Compound	Space group	Case	Functional	Remark	Result
cubic tungsten (W)	Im-3m, #229	freestanding NW (wire axis ∥ [110], D = 0.8 nm), 14 atoms per repeat, 300 K, current along the wire	PBEsol + non-self-consistent spin-orbit coupling on rescaled r²SCAN geometries	not checked against measurements; functionals differ widely on its moments; the k-mesh may miscount a channel	ballistic quantum conductance at ΔEF = -0.2 eV 4.02 G₀; ballistic quantum conductance at ΔEF = -0.1 eV 4.02 G₀; ballistic quantum conductance at ΔEF = +0.1 eV 3.60 G₀; ballistic quantum conductance at ΔEF = +0.2 eV 4.98 G₀
hexagonal molybdenum phosphide (MoP)	P-6m2, #187	freestanding NW (wire axis ∥ [0001], D = 1.18 nm), 24 atoms per repeat, as Mo12P12, 300 K, current along the wire	RPBE on rescaled r²SCAN geometries	not checked against measurements	G_ball 10.8 G₀; Sharvin conductance per unit area 0.762 ×10¹⁵ S/m²; area-normalized ballistic conductance relative to bulk 1.03; σ/σ_bulk in the constant relaxation time approximation with τ = τ_bulk 0.638
TaSi2	P6222	free-standing 0.48 nm diameter [2-1-10] nanowire, 6 atoms per repeat, as Ta2Si4, 300 K, current along the wire	r2SCAN	not checked against measurements; partly reconstructed from the ideal cut	ballistic quantum conductance at ΔEF = -0.2 eV 0.993 G₀; ballistic quantum conductance at ΔEF = -0.1 eV 0.797 G₀; ballistic quantum conductance at ΔEF = +0.1 eV 0.836 G₀; ballistic quantum conductance at ΔEF = +0.2 eV 3.49 G₀
orthorhombic titanium disilicide (TiSi2)	Fddd, #70	freestanding NW (wire axis ∥ [010], D = 1.32 nm), with a the shortest axis and c the longest, 81 atoms per repeat, as Ti27Si54, 300 K, current along the wire	RPBE on rescaled r²SCAN geometries	not checked against measurements; partly reconstructed from the ideal cut; the k-mesh may miscount a channel	ballistic quantum conductance at ΔEF = -0.2 eV 4.35 G₀; ballistic quantum conductance at ΔEF = -0.1 eV 4.44 G₀; ballistic quantum conductance at ΔEF = +0.1 eV 5.80 G₀; ballistic quantum conductance at ΔEF = +0.2 eV 5.35 G₀